DFT results

GeNb2O6 (space group Cc, monoclinic), As at the Ge position, in the growth limit that most favours this defect
functional: r2SCAN with HSE06 band edges
remark: further charges may be stable
formation energy with Fermi level in mid gap: 0.47 eV

clinopyroxene zinc metasilicate (space group C2/c, monoclinic), O self-interstitial, in the growth limit that most favours this defect
functional: r2SCAN with HSE06 band edges
formation energy with Fermi level in mid gap: 2.83 eV

ZnGa2SiAs4 (space group I-42m, tetragonal), O at the As position, in the growth limit that most favours this defect
functional: r2SCAN with HSE06 band edges
remark: further charges may be stable
formation energy with Fermi level in mid gap: 3.06 eV

SrMg3TiN4 (space group I41/a, tetragonal), Sr on the Mg site, 16f site at (0.02, 0.41, 0.06), most favorable growth conditions for the defect
functional: r2SCAN with HSE06 band edges
formation energy with Fermi level in mid gap: 1.26 eV

ZrGeO4 (space group I41/a), interstitial Ge, in the growth that favours it most
functional: r2SCAN with HSE06 band edges
remark: further charges may be stable
formation energy with Fermi level in mid gap: 3.72 eV

BaGa2Si2O8 (space group C2/c), Ga on Si's site, site 8f at 0.14 0.07 0.9, in the growth that favours it most
functional: r2SCAN with HSE06 band edges
formation energy with Fermi level in mid gap: 1.04 eV

LiC2O2 (space group C2/m, monoclinic), H at an interstitial site, in the growth limit that most favours this defect
functional: r2SCAN with HSE06 band edges
formation energy with Fermi level in mid gap: 1.83 eV

kesterite AZTS, N at the S position, in the growth limit that most favours this defect
functional: r2SCAN with HSE06 band edges
formation energy with Fermi level in mid gap: 3.39 eV

KTP-type RTP, Ba at the Rb position, 4a position (0.12, 0.78, 0.25), optimal growth conditions for forming this defect
functional: r2SCAN with HSE06 band edges
remark: further charges may be stable
formation energy with Fermi level in mid gap: -1.31 eV

SrAgSF (space group P4/nmm, tetragonal), Cd at the Ag position, in the growth limit that most favours this defect
functional: r2SCAN with HSE06 band edges
remark: further charges may be stable; The perfect crystal gains by a distortion that a defect or a carrier set off in another calculation, so it is probably unstable at 0 K, and these numbers are for the undistorted form
formation energy with Fermi level in mid gap: 0.62 eV

Cu2CdSnTe2S2 (space group Fmm2, orthorhombic), Er at the Cd position, in the growth limit that most favours this defect
functional: r2SCAN+rVV10 with HSE06 band edges
formation energy with Fermi level in mid gap: 1.39 eV

chalcopyrite copper thiogallate, Si at the Ga position, in the growth limit that most favours this defect
functional: r2SCAN with HSE06 band edges
remark: further charges may be stable
formation energy with Fermi level in mid gap: 0.62 eV

perovskite bismuth indate (space group Pna21, orthorhombic), Sn at the In position, in the growth limit that most favours this defect
functional: r2SCAN with HSE06 band edges
remark: further charges may be stable
formation energy with Fermi level in mid gap: 0.17 eV

SrS3 (space group P-421m), Se on S's site, site 2c at 0 0.5 0.19, in the growth that favours it most
functional: r2SCAN with HSE06 band edges
remark: further charges may be stable
formation energy with Fermi level in mid gap: 0.11 eV

X1 phase yttrium oxyorthosilicate, H at an interstitial site, in the growth limit that most favours this defect
functional: r2SCAN with HSE06 band edges
formation energy with Fermi level in mid gap: 1.25 eV

CsOH·2H2O (space group Pca21, orthorhombic), Cl at the O position, 4a position (0.2, 0.19, 0.69), optimal growth conditions for forming this defect
functional: r2SCAN with HSE06 band edges
formation energy with Fermi level in mid gap: 0.81 eV

Ca2Mg2GeSi (space group P4mm, tetragonal), vacant Ca site, 1a position (0, 0, 0), optimal growth conditions for forming this defect
functional: r2SCAN with HSE06 band edges
formation energy with Fermi level in mid gap: 1.04 eV

K3Ag3As2 (space group R-3m, rhombohedral), Gd at the Ag position, in the growth limit that most favours this defect
functional: r2SCAN+rVV10 with HSE06 band edges
formation energy with Fermi level in mid gap: 3.26 eV

ZnAlAsSe (space group R3m, rhombohedral), Mg at the Al position, in the growth limit that most favours this defect
functional: r2SCAN with HSE06 band edges
formation energy with Fermi level in mid gap: 0.73 eV

trihafnium tetranitride (space group C2/m, monoclinic), Zr at the Hf position, most favourable growth environment for this defect, position 4i, (x, y, z) = (0.23, 0, 0.73)
functional: r2SCAN with HSE06 band edges
formation energy with Fermi level in mid gap: 0.20 eV

MgZnSn2As4 (space group I-4), Al on Sn's site, site 2d at 0 0.5 0.75, in the growth that favours it most
functional: r2SCAN+rVV10 with HSE06 band edges
formation energy with Fermi level in mid gap: 0.46 eV

Ba4TiN4 (space group P-1, triclinic), Si at the N position, 2i site at (0.08, 0.64, 0.14), in equilibrium with the host's decomposition products
functional: r2SCAN with HSE06 band edges
remark: further charges may be stable
formation energy with Fermi level in mid gap: 5.36 eV

T2-MgAl2C2 (space group P-3m1), Sc on Mg's site, in the growth that favours it most
functional: r2SCAN with HSE06 band edges
remark: further charges may be stable
formation energy with Fermi level in mid gap: 0.59 eV

YAlTeO6 (space group P-31c, trigonal), N at the O position, in the growth limit that most favours this defect
functional: r2SCAN with HSE06 band edges
remark: further charges may be stable
formation energy with Fermi level in mid gap: 4.27 eV

SrZnPF (space group P4/nmm, tetragonal), F on the P site, in the growth limit that most favours this defect
functional: r2SCAN with HSE06 band edges
remark: further charges may be stable
formation energy with Fermi level in mid gap: 1.83 eV

CsBa2Ta3O10 (space group P4/mmm, tetragonal), Dy at the Ba position, in the growth limit that most favours this defect
functional: r2SCAN with HSE06 band edges
formation energy with Fermi level in mid gap: -1.41 eV

Li2Ti6O13 (space group C2/m), interstitial O, in the growth that favours it most
functional: r2SCAN with HSE06 band edges
formation energy with Fermi level in mid gap: 1.93 eV

MgHgSn2P4 (space group I-4, tetragonal), Mg on the Sn site, 2d site at (0, 0.5, 0.75), at the chemical potential limit giving the lowest defect formation energy
functional: r2SCAN+rVV10 with HSE06 band edges
remark: further charges may be stable
formation energy with Fermi level in mid gap: 1.67 eV

wurtzite ZnO (space group P63mc), Zr on Zn's site, in the growth that favours it most
functional: r2SCAN with HSE06 band edges
remark: further charges may be stable
formation energy with Fermi level in mid gap: -0.71 eV

Cu2ZnSnS4 (space group I-4), Al on Zn's site, in the growth that favours it most
functional: r2SCAN with HSE06 band edges
formation energy with Fermi level in mid gap: 0.41 eV

Ca3Ti2O7 (space group Cmc21, orthorhombic), Ca self-interstitial, in the growth limit that most favours this defect
functional: r2SCAN with HSE06 band edges
remark: further charges may be stable
formation energy with Fermi level in mid gap: -0.38 eV

RbLuO2 (space group R-3m), Ce on Lu's site, in the growth that favours it most
functional: r2SCAN with HSE06 band edges
formation energy with Fermi level in mid gap: -0.52 eV